β-hafnium molybdate, substitutional Se on the O site (3-fold site), 1 out of 32 | HSE06 | lattice parameter a 11.46 angstrom | lattice constant b 8.174 angstrom | unit-cell edge length c 7.597 angstrom | mean nearest-neighbor distance d<sub>NN</sub> of the dopant site 2.406 angstrom | per-atom volume change ΔV/V<sub>0</sub> 5.074 %
K<sub>2</sub>TaSnO<sub>6</sub> in #225, substitutional In on the Sn site, 1 out of 4 | r²SCAN | lattice parameter a 8.118 angstrom | average nearest-neighbor distance at the 6-coordinate dopant site 2.121 angstrom | per-atom volume change ΔV/V<sub>0</sub> 1.496 %
U<sub>4</sub>Re<sub>7</sub>Si<sub>6</sub> in #229, substitutional Zn on the Si site, 1 out of 12 | r²SCAN | lattice parameter a 8.219 angstrom | average nearest-neighbor distance at the 5-coordinate dopant site 2.650 angstrom | per-atom volume change ΔV/V<sub>0</sub> 0.146 %
CsCuZnSe<sub>2</sub> in #67, substitutional S on the Se site, 25% S doping | HSE06 | lattice parameter a 6.277 angstrom | unit-cell edge length c 6.224 angstrom | average nearest-neighbor distance at the 3-coordinate dopant site 2.310 angstrom | per-atom volume change ΔV/V<sub>0</sub> -2.404 %
TlSbSe<sub>2</sub> in #1 | PBEsol | lattice parameter a 4.087 angstrom | lattice constant b 8.999 angstrom | unit-cell edge length c 12.48 angstrom
ZrAu<sub>6</sub>Ag in #12 | r²SCAN | lattice parameter a 9.201 angstrom | lattice constant b 4.164 angstrom | unit-cell edge length c 8.438 angstrom
Li2CaAg2As2 in R-3m | r²SCAN | lattice parameter a 4.447 angstrom | unit-cell edge length c 23.05 angstrom | density ρ 5.294 g/cm3 | mean nearest-neighbor separation 2.687 angstrom | closest atom–atom distance 2.601 angstrom
Na<sub>2</sub>PtSe<sub>2</sub> in #36 | r²SCAN | lattice parameter a 3.709 angstrom | lattice constant b 10.74 angstrom | unit-cell edge length c 11.31 angstrom
ScTe<sub>2</sub> in #12, substitutional Ti on the Sc site, 1 out of 10 | r²SCAN | lattice parameter a 7.171 angstrom | lattice constant b 13.72 angstrom | unit-cell edge length c 3.992 angstrom | average nearest-neighbor distance at the 8-coordinate dopant site 2.986 angstrom | per-atom volume change ΔV/V<sub>0</sub> -1.028 %
RhCo<sub>3</sub>Sb<sub>12</sub> in #148 | r²SCAN | lattice parameter a 12.93 angstrom | unit-cell edge length c 7.870 angstrom
LaSn<sub>2</sub>Sb in #123, substitutional Ge on the Sb site, 1 out of 8 | r²SCAN | lattice parameter a 4.687 angstrom | unit-cell edge length c 5.043 angstrom | average nearest-neighbor distance at the 12-coordinate dopant site 3.341 angstrom | per-atom volume change ΔV/V<sub>0</sub> -1.099 %
HgGa2Se3Te in P1, Ag substituting for Hg, 1 in 5 | r²SCAN | lattice parameter a 5.883 angstrom | lattice constant b 5.980 angstrom | unit-cell edge length c 6.810 angstrom | average nearest-neighbor distance at the 4-coordinate dopant site 2.661 angstrom | per-atom volume change ΔV/V<sub>0</sub> -0.542 %
YZr<sub>3</sub>Al<sub>8</sub> in #160 | r²SCAN | lattice parameter a 5.361 angstrom | unit-cell edge length c 26.33 angstrom
MgRu<sub>2</sub>B<sub>2</sub> in #127, substitutional Cu on the Ru site, 1 out of 12 | r²SCAN | lattice parameter a 6.077 angstrom | unit-cell edge length c 2.870 angstrom | average nearest-neighbor distance at the 6-coordinate dopant site 2.375 angstrom | per-atom volume change ΔV/V<sub>0</sub> 0.073 %
BaAu<sub>3</sub>Si in #11 | PBEsol | lattice parameter a 4.600 angstrom | lattice constant b 9.141 angstrom | unit-cell edge length c 5.221 angstrom
iridium diphosphide (IrP<sub>2</sub>) in #14, substitutional Fe on the Ir site, 1 out of 12 | r²SCAN | lattice parameter a 5.742 angstrom | lattice constant b 5.789 angstrom | unit-cell edge length c 5.845 angstrom | average nearest-neighbor distance at the 6-coordinate dopant site 2.275 angstrom | per-atom volume change ΔV/V<sub>0</sub> -1.163 %
ScInN<sub>2</sub> in #6, substitutional Ga on the In site (site 1 of 3), 1 out of 6 | r²SCAN | lattice parameter a 5.592 angstrom | lattice constant b 3.236 angstrom | unit-cell edge length c 7.839 angstrom | average nearest-neighbor distance at the 6-coordinate dopant site 2.218 angstrom | per-atom volume change ΔV/V<sub>0</sub> -2.126 %
tetraberyllium boride (Be<sub>4</sub>B) in #129, substitutional Zn on the Be site (11-fold site), 6.25% Zn doping | r²SCAN | lattice parameter a 3.398 angstrom | unit-cell edge length c 7.097 angstrom | average nearest-neighbor distance at the 11-coordinate dopant site 2.274 angstrom | per-atom volume change ΔV/V<sub>0</sub> 4.364 %
B1 titanium monocarbide, substitutional F on the C site, 1 out of 27 | r²SCAN | lattice parameter a 4.335 angstrom | average nearest-neighbor distance at the 6-coordinate dopant site 2.298 angstrom | per-atom volume change ΔV/V<sub>0</sub> 0.500 %
Ba<sub>6</sub>PtAu<sub>2</sub>Zn in #146 | r²SCAN | lattice parameter a 8.171 angstrom | unit-cell edge length c 22.06 angstrom
Ge<sub>2</sub>SiN<sub>4</sub> in #141 | r²SCAN | lattice parameter a 5.701 angstrom | unit-cell edge length c 8.060 angstrom
stannite-type Cu<sub>2</sub>HgSiTe<sub>4</sub>, substitutional Ir on the Cu site, 1 out of 8 | r²SCAN | lattice parameter a 6.170 angstrom | unit-cell edge length c 11.82 angstrom | average nearest-neighbor distance at the 4-coordinate dopant site 2.558 angstrom | per-atom volume change ΔV/V<sub>0</sub> 0.410 %
palladium tetrafluoride (PdF<sub>4</sub>) in #109, substitutional Ir on the Pd site, 1 out of 8 | HSE06 | lattice parameter a 6.600 angstrom | unit-cell edge length c 6.017 angstrom | average nearest-neighbor distance at the 6-coordinate dopant site 1.939 angstrom | per-atom volume change ΔV/V<sub>0</sub> 0.152 %
niobium trisulfide-I in #2, substitutional Ti on the Nb site (site 2 of 2), 1 out of 8 | r2SCAN+D3(BJ) | lattice parameter a 4.978 angstrom | lattice constant b 6.723 angstrom | unit-cell edge length c 9.091 angstrom | average nearest-neighbor distance at the 8-coordinate dopant site 2.539 angstrom | per-atom volume change ΔV/V<sub>0</sub> -0.888 %